First-principles data

BiCuBaTe3 (P-1)
functional: BEEF-vdW
calculated largest E_g near the Fermi energy: 0.572 eV
calculated highest occupied to lowest unoccupied eigenvalue gap: 0.572 eV